## Hf2ZrNbN4 (Pmm2), Ru substituting for Nb, 1 in 4
DFT-PBEsol results
density of states within about 0.4 eV of the Fermi level: 0.328 states/eV per atom

## Ta-Nb-Ni-Al compound Ta2NbNi3Al6 (Cm, no. 8), neutral niobium-on-aluminum antisite defect (site 1 of 6), 36-atom cell
DFT (LDA) results
density of states within about 0.4 eV of the Fermi level: 0.636 states/eV per atom

## CuSbTe (P213, no. 198), iodine at the tellurium position, 1 in 8
r²SCAN+SOC results
density of states within about 0.4 eV of the Fermi level: 0.526 states/eV per atom

## Lu-Pt compound Lu2Pt (Pnma, no. 62)
DFT-HSE06 results
density of states within about 0.4 eV of the Fermi level: 0.692 states/eV per atom

## Ta2Nb2VN5 (P-6m2), neutral N interstitial, 40-atom cell
DFT-r2SCAN results
density of states within about 0.4 eV of the Fermi level: 0.145 states/eV per atom

## La2Rh3Ge (R-3m), neutral Rh vacancy, 24-atom cell
DFT-HSE06 results
density of states within about 0.4 eV of the Fermi level: 0.432 states/eV per atom

## HfSi2 (hafnium silicide) (C2/c, no. 15), lead at the silicon position (next to 6 Hf and 2 Si), 1 in 20
DFT-PBEsol results
density of states within about 0.4 eV of the Fermi level: 0.280 states/eV per atom

## Mg-La-In compound MgLa12In3 (P4/mmm, no. 123), hafnium at the lanthanum position (site 2 of 5), 4.17% Hf
optB88-vdW results
remark: doubtful: the cells may differ in a second way, such as a distortion that only some of them made, so their differences needn't come from the stated change
density of states within about 0.4 eV of the Fermi level: 1.289 states/eV per atom